Calculated properties

formula, symmetry, case, method, remark, result
Dy5Se7, C2/m, -, r²SCAN, 4f moments left out, magnetization M 0.0 μ_B/atom
(100)-oriented Al1 Ba2 surface, C2/m, -, r2SCAN+rVV10, -, work function Φ 2.5 eV
(310)-oriented Sb3 Se3 Te1 surface, I4̄3m, -, r2SCAN+rVV10, -, surface energy 0.3 J/m²
cubic MnTi₂O₄, -, "u: 7.0, double counting: following, kelvin: 600", "r2SCAN+DMFT at 600 K with U = 7 eV, paramagnetic", -, PM-state E_gap (DMFT) 0.0 eV; maximum persistent local magnetic moment along one axis in the paramagnetic state (DMFT) 4.79 Bohr magnetons; largest DMFT instantaneous local moment m_inst along the spin quantisation axis 4.81 Bohr magnetons
(001)-oriented Be1 Mo2 surface, I4/mcm, -, r²SCAN, -, work function Φ 4.9 eV
K3 Nb8 O21, P6₃/mcm, -, r²SCAN, -, "phonon mean-free-path at a normalised accumulated thermal conductivity of 0.5 at 300 K (Peierls–Boltzmann equation, r²SCAN) 12.0 nm; four-phonon scattering fraction for heat-carrying modes at 300 K from the Boltzmann transport equation with r2SCAN 14.9 %"
(001)-oriented Au3 In4 K1 surface, P4/mmm, -, r2SCAN+rVV10, -, work function Φ 2.3 eV
Ge1 Hf1, Pnma, -, "Ziman's formula (on r2SCAN's electron-phonon coupling, with PBEsol's spin-orbit correction)", -, "temperature coefficient of the phonon-limited resistivity at 300 K (r2SCAN, with any spin-orbit correction) 0.358 % per K"
LaPdCd2, Cmcm, (010) surface, r2SCAN+rVV10, -, surface energy 1.3 J/m²
Ag2 Mg1 S4 Si1, Pc, -, "r2SCANh, of the electrons alone, at long wavelengths", -, linear birefringence 0.061; index of refraction (n) 2.218
Bi2 O9 W2, Pbcn, -, "a photodiode's simulation (drift-diffusion, with HSE06's gap and AMSET on r2SCAN's bands)", -, photodetector bandwidth 0.95 GHz; product of 3 dB bandwidth and QE 0.95 GHz; saturation photocurrent density 242.8 A/cm²; quantum efficiency at a wavelength of 248 nm 100 %
Ga4 O9 Sr3, Cmm2, -, r2SCAN0, -, calculated minimum direct energy gap 5.39 eV; mass per unit volume 4.97 g/cm^3; ΔE vs. competing phases 9 meV per atom
Ca2 P2 Se6, P2₁/c, -, G0W0 with spin-orbit coupling, -, calculated bandgap energy 3.7 eV
NaCl-type mercury sulfide, -, -, r²SCAN, -, magnetization M 0.0 μ_B/atom
Mg3Ni2O6, C2/m, -, r²SCAN, -, mean atomic volume 9 Å3/atom
Ca5 Cr1 N5, C2/m, -, r2SCAN+rVV10, -, formation energy -1.1 eV/atom